- ZrTiSi4 (space group Amm2, #38): LDA D(E) averaged from about 0.4 eV below to about 0.4 eV above E_F 0.264 states/eV per atom
- HfZr3N4 (space group P-6m2, #187): r2SCAN D(E) averaged from about 0.4 eV below to about 0.4 eV above E_F 0.254 states/eV per atom
- YB2C2 (space group P4/mbm, #127), Ti(Y) defect, 1 in 8: PBE D(E) averaged from about 0.4 eV below to about 0.4 eV above E_F 0.178 states/eV per atom
- LiHg3 (space group P63/mmc, #194), Ag(Li) defect, 1 in 6: PBEsol D(E) averaged from about 0.4 eV below to about 0.4 eV above E_F 0.251 states/eV per atom